{"compound": "α-cristobalite SiO2(101) with 4.9 single silanols per nm²", "system": "reaction O-Si(OEt)3* + H2O2 → O-Si(OEt)2(OOH)* + EtOH (co-reactant's ligand exchange; following O-H* + Si(OEt)4 → O-Si(OEt)3* + EtOH; the grafted Si is bonded to one O of the surface), 1.63 nm² cell", "method": "transition-state theory on HSE06-D3(BJ)//r2SCAN+rVV10", "remark": "r2SCAN+rVV10 missed its lab check on barriers; a lower path may exist", "log10 of the rate of crossing the barrier in s⁻¹ (from the gas at 1 Torr, per free site, 100 °C)": -8.0, "log10 of the rate of crossing the barrier in s⁻¹ (from the gas at 1 Torr, per free site, 200 °C)": -6.1, "log10 of the rate of crossing the barrier in s⁻¹ (from the gas at 1 Torr, per free site, 300 °C)": -4.8, "log10 of the rate of crossing the barrier in s⁻¹ (from the gas at 1 Torr, per free site, 400 °C)": -3.9, "log10 of the rate constant of crossing the barrier in s⁻¹ (from the adsorbed state, 100 °C)": -4.1, "log10 of the rate constant of crossing the barrier in s⁻¹ (from the adsorbed state, 200 °C)": -0.7}